Simulation summary

Compound	Space group	Theory	Result	experiment
Al2ILa2	P63/mmc	DFT (r2SCAN)	ħω_p (r²SCAN) 2.87 eV; 300 K resistivity of 8-nm-wide square nanowires calculated with the r²SCAN functional 40.3 micro-ohm cm; phonon contribution to the resistivity at 77 K (Ziman formula, r2SCAN meta-GGA) 6.01 micro-ohm cm; r2SCAN phonon-limited TCR at 300 K 0.356 % per K; r2SCAN Drude scattering time τ at 300 K 18.0 fs; maximum-to-minimum directional resistivity ratio from the r²SCAN functional 10.16	-
BaClO2Sb	Cmcm	DFT (r2SCAN)	electronic part of the relative permittivity at the r²SCAN level 3.77	-
stannite Cu2SiTe4Zn	-	DFT (r2SCAN)	crystallographic density D_x 5.71 g cm⁻³; energy above the convex hull of competing phases 8 meV/atom; cohesive energy 3.11 eV atom⁻¹	density = 5.77 g/cm³ (stannite, 300 K, X-ray)
Mg2RuY2	I4/mmm	r²SCAN, from the Fermi surface	mean free-carrier plasma frequency ω_pl 4.45 eV	-
Rb2PbO3	Cmc21	hybrid DFT (HSE06)	computed smallest direct band-gap energy E_g,dir 2.82 eV	-
GaKTe2	I-42d	r²SCAN+rVV10	E_form -0.79 eV atom⁻¹	-
BHf4Se3	R3m	DFT (r2SCAN)	cell volume per atom 18.1 Å³ per atom	-
BeCaO2	I-42d	DFT (r2SCAN)	ε_∞ 3.41; lowest optical phonon frequency 164 1/cm; highest zone-centre vibrational frequency including the LO shift 898 1/cm; inverse effective dielectric constant (1/ε_∞ − 1/ε_0) 0.221	-